Calculated properties

With r2SCAN+rVV10 with HSE06 band edges, we obtain for 1L-PtTeS/1L-Bi2Te2Se a conduction band offset (PtTeS relative to Bi2Te2Se) of 0.095 eV.
With r2SCAN+rVV10 with HSE06 band edges, we obtain for 1L-Bi2Te2Se/1L-GaS a conduction band offset (Bi2Te2Se relative to GaS) of -1.561 eV.
Calculations on 1L-PbBi2Te4/1L-ZrSeS with r2SCAN+rVV10 with HSE06 band edges yield a conduction band offset (PbBi2Te4 relative to ZrSeS) of -0.281 eV.
With r2SCAN+rVV10 with HSE06 band edges, we obtain for 1L-PbI2/1L-MoxW1−xS2 (x = 0.25) a conduction band offset (PbI2 relative to Mo0.25W0.75S2) of -0.412 eV.